Computed values

With ωB97X-D3(BJ), we obtain for gaseous Ti(MeCp)Cl3⁻ (doublet, anion of: trichloro(methylcyclopentadienyl)titanium) a Hirshfeld partial charge on titanium of 0.26 e, a MeCp Hirshfeld charge of -0.23 e, a minimum Hirshfeld charge on a single Cl atom of -0.35 e, a highest q$_{Hirshfeld}$ among the Cl atoms of -0.33 e, a Hirshfeld spin density on Ti of 0.86 and a Hirshfeld spin population of the methylcyclopentadienyl group of 0.04. With ωB97X-D3(BJ), we obtain for gaseous TiF4(SMe2)⁻ (doublet, anion of: (dimethyl sulfide)tetrafluorotitanium) a Hirshfeld partial charge on titanium of 0.37 e, a minimum Hirshfeld charge on a single F atom of -0.38 e, a highest q$_{Hirshfeld}$ among the F atoms of -0.35 e, a Hirshfeld charge on the dimethyl sulfide ligand of 0.06 e, a Hirshfeld spin density on Ti of 0.90 and a lowest spin population on an individual fluorine atom from Hirshfeld analysis of 0.01. With ωB97X-D3(BJ), we obtain for gaseous TiCpF3 (name: (cyclopentadienyl)trifluorotitanium) a Hirshfeld partial charge on titanium of 0.59 e, a sum of Hirshfeld atomic charges over the C5H5 ligand of 0.14 e and a Hirshfeld net atomic charge on each fluorine of -0.24 e. With ωB97X-D3(BJ), we obtain for gaseous TiF4(OH2)⁺ (doublet, in loosely held pieces, cation of: aquatetrafluorotitanium) (remark: DFT may falsely share the charge between the ion's pieces) a Hirshfeld partial charge on titanium of 0.95 e, a minimum Hirshfeld charge on a single F atom of -0.15 e, a highest q$_{Hirshfeld}$ among the F atoms of -0.13 e, a Hirshfeld spin density on Ti of 0.00 and a Hirshfeld spin on each F of 0.00. Calculations on gaseous TiCpH3⁻ (doublet, anion of: (cyclopentadienyl)trihydridotitanium) with ωB97X-D3(BJ) yield a Hirshfeld partial charge on titanium of 0.06 e, a sum of Hirshfeld atomic charges over the C5H5 ligand of -0.33 e, a least positive Hirshfeld partial charge on a single terminal hydrogen at the titanium center of -0.26 e, a maximum Hirshfeld charge q of an individual terminal H on the central Ti atom of -0.23 e, a Hirshfeld spin density on Ti of 0.91 and a total Hirshfeld spin population of the C5H5 fragment of 0.08. With ωB97X-D3(BJ), we obtain for gaseous TiF3(NMe2)⁺ (doublet, cation of: (dimethylamido)trifluorotitanium) a Hirshfeld partial charge on titanium of 0.89 e, a Hirshfeld net atomic charge on each fluorine of -0.16 e, a sum of Hirshfeld atomic charges in the dimethylamido ligand of 0.58 e, a Hirshfeld spin density on Ti of 0.04, a Hirshfeld spin on each F of 0.01 and a Hirshfeld spin on the dimethylamide ligand of 0.94. With ωB97X-D3(BJ), we obtain for gaseous TiF(NH2) (name: amidofluorotitanium) a Hirshfeld partial charge on titanium of 0.50 e, a Hirshfeld partial charge on fluorine of -0.31 e, a sum of Hirshfeld atomic charges in the amido ligand of -0.19 e, a Hirshfeld spin density on Ti of 1.97, a Hirshfeld spin density on F of 0.02 and a Hirshfeld-integrated spin density on the amide (NH2) ligand of 0.02. Calculations on gaseous Ti(OMe)4 (name: tetramethoxotitanium) with ωB97X-D3(BJ) yield a Hirshfeld partial charge on titanium of 0.67 e and a stockholder (Hirshfeld) charge per MeO ligand of -0.17 e. Calculations on gaseous Ti(NH2)2 (name: diamidotitanium) with ωB97X-D3(BJ) yield a Hirshfeld partial charge on titanium of 0.42 e, a Hirshfeld charge on each NH2 ligand of -0.21 e, a Hirshfeld spin density on Ti of 1.96 and a spin population per NH2 ligand (Hirshfeld) of 0.02. With ωB97X-D3(BJ), we obtain for gaseous Ti(NCO)4⁻ (doublet, anion of: tetrakis(isocyanato)titanium) a Hirshfeld partial charge on titanium of 0.65 e, a Hirshfeld charge on each isocyanato ligand of -0.41 e, a Hirshfeld spin density on Ti of 0.85 and a Hirshfeld spin population on each isocyanato ligand of 0.04. Calculations on gaseous TiOI2 (name: diiodooxotitanium) with ωB97X-D3(BJ) yield a Hirshfeld partial charge on titanium of 0.58 e, a Hirshfeld partial charge on oxygen of -0.33 e and a Hirshfeld net atomic charge on each iodine of -0.12 e. With ωB97X-D3(BJ), we obtain for gaseous Ti(NHMe)(OMe)3⁺ (doublet, cation of: trimethoxo(methylamido)titanium) a Hirshfeld partial charge on titanium of 0.71 e, a Hirshfeld charge on the methylamido ligand of 0.42 e, a stockholder (Hirshfeld) charge per MeO ligand of -0.05 e, a Hirshfeld spin density on Ti of 0.01, a Hirshfeld spin population on the methylamido ligand of 0.94 and a Hirshfeld spin population per methoxide ligand of 0.03. With ωB97X-D3(BJ), we obtain for gaseous TiO⁻ (doublet, anion of: titanium monoxide) a Hirshfeld partial charge on titanium of -0.46 e, a Hirshfeld partial charge on oxygen of -0.54 e, a Hirshfeld spin density on Ti of 1.05 and a Hirshfeld spin density on O of -0.05. Calculations on gaseous TiF4(NHMe2)⁺ (doublet, in loosely held pieces, cation of: (dimethylamine)tetrafluorotitanium) with ωB97X-D3(BJ) yield a Hirshfeld partial charge on titanium of 0.88 e, a minimum Hirshfeld charge on a single F atom of -0.22 e, a highest q$_{Hirshfeld}$ among the F atoms of -0.18 e, a Hirshfeld spin density on Ti of 0.00 and a Hirshfeld spin on each F of 0.00. With ωB97X-D3(BJ), we obtain for gaseous Ti(tBu)Cl3⁺ (doublet, cation of: (tert-butyl)trichlorotitanium) (remark: the ion is at best metastable) a Hirshfeld partial charge on titanium of 0.46 e, a Hirshfeld charge on the tert-butyl group of 0.64 e, a minimum Hirshfeld charge on a single Cl atom of -0.04 e, a highest q$_{Hirshfeld}$ among the Cl atoms of -0.03 e, a Hirshfeld spin density on Ti of 0.29 and a Hirshfeld spin population on the tert-butyl ligand of 0.68. With ωB97X-D3(BJ), we obtain for gaseous TiCpBr3⁻ (doublet, anion of: tribromo(cyclopentadienyl)titanium) a Hirshfeld partial charge on titanium of 0.22 e, a sum of Hirshfeld atomic charges over the C5H5 ligand of -0.20 e, a minimum Hirshfeld charge on a single Br atom of -0.35 e, a highest q$_{Hirshfeld}$ among the Br atoms of -0.33 e, a Hirshfeld spin density on Ti of 0.86 and a total Hirshfeld spin population of the C5H5 fragment of 0.04. Calculations on gaseous TiI⁻ (triplet, anion of: titanium monoiodide) with ωB97X-D3(BJ) yield a Hirshfeld partial charge on titanium of -0.54 e, a Hirshfeld partial charge on iodine of -0.46 e, a Hirshfeld spin density on Ti of 1.97 and a Hirshfeld spin density on I of 0.03. With ωB97X-D3(BJ), we obtain for gaseous Ti(NMe2)(OH)3 (name: (dimethylamido)trihydroxotitanium) a Hirshfeld partial charge on titanium of 0.64 e, a sum of Hirshfeld atomic charges in the dimethylamido ligand of -0.06 e and a q$_{Hirshfeld}$ per OH ligand of -0.20 e. Calculations on gaseous TiCl3(OAc) (name: (acetato)trichlorotitanium) with ωB97X-D3(BJ) yield a Hirshfeld partial charge on titanium of 0.48 e, a minimum Hirshfeld charge on a single Cl atom of -0.14 e, a highest q$_{Hirshfeld}$ among the Cl atoms of -0.12 e and a Hirshfeld charge on the acetato ligand of -0.09 e. Calculations on gaseous Ti(SiH3)4 (name: tetrakis(silyl)titanium) with ωB97X-D3(BJ) yield a Hirshfeld partial charge on titanium of 0.28 e and a Hirshfeld charge on each silyl ligand of -0.07 e. With ωB97X-D3(BJ), we obtain for gaseous TiCpF⁻ (quartet, anion of: (cyclopentadienyl)fluorotitanium) (remark: a ground state's spin is unsure) a Hirshfeld partial charge on titanium of -0.05 e, a sum of Hirshfeld atomic charges over the C5H5 ligand of -0.56 e, a Hirshfeld partial charge on fluorine of -0.40 e, a Hirshfeld spin density on Ti of 2.50, a total Hirshfeld spin population of the C5H5 fragment of 0.48 and a Hirshfeld spin density on F of 0.02. Calculations on gaseous TiCl(OH)3⁻ (doublet, anion of: chlorotrihydroxotitanium) with ωB97X-D3(BJ) yield a Hirshfeld partial charge on titanium of 0.38 e, a Hirshfeld partial charge on chlorine of -0.43 e, a min. Hirshfeld charge, single OH ligand of -0.35 e, a highest sum of O and H Hirshfeld charges within one hydroxo ligand of -0.30 e, a Hirshfeld spin density on Ti of 0.91 and a Hirshfeld spin density on Cl of 0.04. Calculations on gaseous TiOBr⁻ (triplet, anion of: bromooxotitanium) with ωB97X-D3(BJ) yield a Hirshfeld partial charge on titanium of -0.02 e, a Hirshfeld partial charge on oxygen of -0.55 e, a Hirshfeld partial charge on bromine of -0.43 e, a Hirshfeld spin density on Ti of 1.99, a Hirshfeld spin density on O of -0.04 and a Hirshfeld spin density on Br of 0.05. Calculations on gaseous TiCl(OH) (name: chloro(hydroxo)titanium) with ωB97X-D3(BJ) yield a Hirshfeld partial charge on titanium of 0.51 e, a Hirshfeld partial charge on chlorine of -0.29 e, a total Hirshfeld charge on the hydroxido ligand of -0.22 e, a Hirshfeld spin density on Ti of 1.97, a Hirshfeld spin density on Cl of 0.02 and a Hirshfeld spin on the coordinated OH group of 0.02. Calculations on gaseous TiCl2(NEt2)⁺ (singlet, rearranged, cation of: dichloro(diethylamido)titanium) with ωB97X-D3(BJ) yield a Hirshfeld partial charge on titanium of 0.59 e, a minimum Hirshfeld charge on a single Cl atom of -0.08 e and a highest q$_{Hirshfeld}$ among the Cl atoms of -0.05 e. With ωB97X-D3(BJ), we obtain for gaseous TiCp2Me2 (name: bis(cyclopentadienyl)dimethyltitanium) a Hirshfeld partial charge on titanium of 0.34 e, a Hirshfeld charge of each Cp ring of 0.02 e and a q$_{Hirshfeld}$ per Me ligand of -0.19 e. With ωB97X-D3(BJ), we obtain for gaseous TiCl4⁻ (doublet, anion of: titanium tetrachloride) a Hirshfeld partial charge on titanium of 0.26 e, a Hirshfeld net atomic charge on each chlorine of -0.31 e, a Hirshfeld spin density on Ti of 0.89 and a Hirshfeld spin on each Cl of 0.03. Calculations on gaseous TiF2(NMe2)⁺ (singlet, cation of: (dimethylamido)difluorotitanium) with ωB97X-D3(BJ) yield a Hirshfeld partial charge on titanium of 1.04 e, a Hirshfeld net atomic charge on each fluorine of -0.18 e and a sum of Hirshfeld atomic charges in the dimethylamido ligand of 0.31 e. Calculations on gaseous Ti(OH) (name: hydroxotitanium) with ωB97X-D3(BJ) (remark: a ground state's spin is unsure) yield a Hirshfeld partial charge on titanium of 0.27 e, a total Hirshfeld charge on the hydroxido ligand of -0.27 e, a Hirshfeld spin density on Ti of 2.96 and a Hirshfeld spin on the coordinated OH group of 0.04. With ωB97X-D3(BJ), we obtain for gaseous Ti(NEt2)⁺ (triplet, rearranged, cation of: (diethylamido)titanium) a Hirshfeld partial charge on titanium of 0.67 e and a Hirshfeld spin density on Ti of 1.94. With ωB97X-D3(BJ), we obtain for gaseous TiOBr2 (name: dibromooxotitanium) a Hirshfeld partial charge on titanium of 0.66 e, a Hirshfeld partial charge on oxygen of -0.34 e and a Hirshfeld net atomic charge on each bromine of -0.16 e. With ωB97X-D3(BJ), we obtain for gaseous TiCl3(OSiMe3) (name: trichloro(trimethylsiloxo)titanium) a Hirshfeld partial charge on titanium of 0.49 e, a Hirshfeld net atomic charge on each chlorine of -0.14 e and a Hirshfeld charge on the trimethylsiloxo ligand of -0.05 e.